| formula | space group | system | method | remark | result |
|---|---|---|---|---|---|
| SnSi2Ge3C6 | Cm | - | SCAN | doubtful: it includes the strain energy of another functional's geometry | energy of mixing from SnSi5C6 and SnGe5C6 in the Cm structure 9.302 meV/atom |
| triclinic BiSb₃Se₃Te₃ | No. 1 | As-on-Sb substitution (next to 2 Se and 4 Te), 1 in 9 | PET-OMat-S+D3(BJ) (machine-learned potential) | - | substitution energy 0.4 eV |